Computed values

According to r2SCAN+rVV10, tetragonal InK<sub>2</sub>Te<sub>4</sub>Tl in #121 (remark: without LO-TO splitting) has a highest-frequency Γ mode without LO–TO splitting of 174 cm⁻¹.

According to r2SCAN, tetragonal OS<sub>2</sub>Sb<sub>2</sub> in #129 has an electron band mass of 0.25 m_e.

At the r2SCAN level, tetragonal Hf<sub>3</sub>Si<sub>2</sub> in #127 shows a volumetric mass density of 10.96 g/cm3, a decomposition energy ΔE<sub>d</sub> (compound minus competing phases) of -21 meV atom⁻¹, an atomisation energy per atom of 6.53 eV/atom and a density of states at the Fermi level of 0.64 per eV per atom. In the lab, Hf3Si2 (P4/mbm) shows a density of 10.92 g/cm³ (U3Si2 type).

According to r2SCAN, tetragonal CuFe<sub>2</sub>Pd in #139 has a volume per atom of 12.8 Å³/atom.